First-principles data

When the gas-phase protonolysis of (MeCp)Rh(chd) by CH₃OH, giving Rh(CH₃O)(chd) and MeCpH (MeCpH: 1-methylcyclopentadiene, chd: 1,3-cyclohexadiene) is calculated with transition-state theory with Eckart tunneling on PBE0-D3(BJ)//ωB97X-D3(BJ) (remark: the same calculation in ωB97M-V missed its lab check on rates), the log10 of the high-pressure-limit rate constant (cm³ molecule⁻¹ s⁻¹) at 100 °C is -32.3, the log10 of the high-pressure-limit rate constant (cm³ molecule⁻¹ s⁻¹) at 200 °C is -27.9, the log10 of the high-pressure-limit rate constant (cm³ molecule⁻¹ s⁻¹) at 300 °C is -25.4 and the log10 of the high-pressure-limit rate constant (cm³ molecule⁻¹ s⁻¹) at 400 °C is -23.6.
When the gas-phase protolysis Ni(Me-amd)2 + N2H4 → Ni(Me-amd)(NH2NH) + HMe-amd (HMe-amd: N,N'-dimethylacetamidine, Me-amd: N,N'-dimethylacetamidinate) is calculated with transition-state theory with Eckart tunneling on PBE0-D3(BJ)//ωB97X-D3(BJ) (remark: the same calculation in ωB97M-V missed its lab check on rates; overstated, as the saddle lies below the reactants), the log10 of the high-pressure-limit rate constant (cm³ molecule⁻¹ s⁻¹) at 100 °C is -13.3, the log10 of the high-pressure-limit rate constant (cm³ molecule⁻¹ s⁻¹) at 200 °C is -12.1, the log10 of the high-pressure-limit rate constant (cm³ molecule⁻¹ s⁻¹) at 300 °C is -11.8 and the log10 of the high-pressure-limit rate constant (cm³ molecule⁻¹ s⁻¹) at 400 °C is -12.1.
We ran transition-state theory with Eckart tunneling on r²SCAN-D4//ωB97X-D3(BJ) on the gas-phase protolysis Si(CH3)3(N(CH3)2) + CH3C(O)OH → Si(CH3)3(OC(CH3)(O)) + HN(CH3)2 (remark: the same calculation in ωB97M-V missed its lab check on rates; overstated, as the saddle lies below the reactants) and found that its log10 of the high-pressure-limit rate constant (cm³ molecule⁻¹ s⁻¹) at 100 °C is -17.7, its log10 of the high-pressure-limit rate constant (cm³ molecule⁻¹ s⁻¹) at 200 °C is -17.4, its log10 of the high-pressure-limit rate constant (cm³ molecule⁻¹ s⁻¹) at 300 °C is -17.2 and its log10 of the high-pressure-limit rate constant (cm³ molecule⁻¹ s⁻¹) at 400 °C is -17.0.
When the protolytic ligand substitution of WCl₅(g) with CH₃C(O)OH(g) that produces W(CH₃C(O)O)Cl₄(g) and releases HCl(g) is calculated with transition-state theory with Eckart tunneling on r²SCAN-D4//ωB97X-D3(BJ) (remark: the same calculation in ωB97M-V missed its lab check on rates; part of the path wasn't followed, so the barrier may be higher; overstated, as the saddle lies below the reactants; strong spin-orbit coupling is left out), the log10 of the high-pressure-limit rate constant (cm³ molecule⁻¹ s⁻¹) at 100 °C is -13.7, the log10 of the high-pressure-limit rate constant (cm³ molecule⁻¹ s⁻¹) at 200 °C is -13.8, the log10 of the high-pressure-limit rate constant (cm³ molecule⁻¹ s⁻¹) at 300 °C is -13.8 and the log10 of the high-pressure-limit rate constant (cm³ molecule⁻¹ s⁻¹) at 400 °C is -13.7.
When the gas-phase protolysis TiCpCl3 + HCl → TiCl4 + CpH is calculated with transition-state theory with Eckart tunneling on PW6B95-D3(BJ)//ωB97X-D3(BJ) (remark: the same calculation in ωB97M-V missed its lab check on rates), the log10 of the high-pressure-limit rate constant (cm³ molecule⁻¹ s⁻¹) at 100 °C is -34.5, the log10 of the high-pressure-limit rate constant (cm³ molecule⁻¹ s⁻¹) at 200 °C is -30.2, the log10 of the high-pressure-limit rate constant (cm³ molecule⁻¹ s⁻¹) at 300 °C is -27.3 and the log10 of the high-pressure-limit rate constant (cm³ molecule⁻¹ s⁻¹) at 400 °C is -25.3.
When the gas-phase protolysis Ti(N(CH3)2)2Cl2 + HCl → Ti(N(CH3)2)Cl3 + HN(CH3)2 is calculated with transition-state theory with Eckart tunneling on ωB97M-V//ωB97X-D3(BJ) (remark: this method missed its lab check on rates; overstated, as the saddle lies below the reactants), the log10 of the high-pressure-limit rate constant (cm³ molecule⁻¹ s⁻¹) at 100 °C is -12.6, the log10 of the high-pressure-limit rate constant (cm³ molecule⁻¹ s⁻¹) at 200 °C is -12.7, the log10 of the high-pressure-limit rate constant (cm³ molecule⁻¹ s⁻¹) at 300 °C is -12.8 and the log10 of the high-pressure-limit rate constant (cm³ molecule⁻¹ s⁻¹) at 400 °C is -12.9.
When the gas-phase reaction Hf(CH3O)(MeCp)2(CH3) + cyclo[OSiH2OSiH2OSiH2] → Hf(OSiH2OSiH2OSiH2OCH3)(MeCp)2(CH3) (second reactant: a molecular model of a siloxane ring of three Si; surface modeled: silica) is calculated with transition-state theory with Eckart tunneling on ωB97M-V//ωB97X-D3(BJ) (remark: not checked against measurements; overstated, as the saddle lies below the reactants), the log10 of the high-pressure-limit rate constant (cm³ molecule⁻¹ s⁻¹) at 100 °C is -17.9, the log10 of the high-pressure-limit rate constant (cm³ molecule⁻¹ s⁻¹) at 200 °C is -17.8, the log10 of the high-pressure-limit rate constant (cm³ molecule⁻¹ s⁻¹) at 300 °C is -17.7 and the log10 of the high-pressure-limit rate constant (cm³ molecule⁻¹ s⁻¹) at 400 °C is -17.6.
When the gas-phase protolysis PtCl2(CO)2 + HBr → PtBrCl(CO)2 + HCl is calculated with transition-state theory with Eckart tunneling on PW6B95-D3(BJ)//ωB97X-D3(BJ) (remark: the same calculation in ωB97M-V missed its lab check on rates), the log10 of the high-pressure-limit rate constant (cm³ molecule⁻¹ s⁻¹) at 100 °C is -21.4, the log10 of the high-pressure-limit rate constant (cm³ molecule⁻¹ s⁻¹) at 200 °C is -19.7, the log10 of the high-pressure-limit rate constant (cm³ molecule⁻¹ s⁻¹) at 300 °C is -18.5 and the log10 of the high-pressure-limit rate constant (cm³ molecule⁻¹ s⁻¹) at 400 °C is -17.7.